DFT results

Q: What does HSE06 hybrid DFT give for the V(O)–Ti(Hf) pair in monoclinic hafnium oxide (O site type: 3 × Hf at mean 2.08 Å, spin polarization 0 μB at q = +2 and 1 μB at q = +1) (remark: the host also self-traps holes; such energies were too low in their lab check)?
A: The vertical emission energy for radiative hole capture at charge state +1 is 2.05 eV and the vertical photoionization energy for hole emission from charge state +2 is 4.13 eV.

Q: What does DD-r2SCAN give for Cᵢ in monoclinic zirconia (spin-polarized, total moment 1 μB at charge state +1 and 0 μB at charge state 0) (remark: one charge is never the lowest (negative U); the host also self-traps holes; such values missed their lab check)?
A: The vertical emission energy for radiative hole capture at charge state 0 is 2.64 eV and the vertical photoionization energy for hole emission from charge state +1 is 5.49 eV.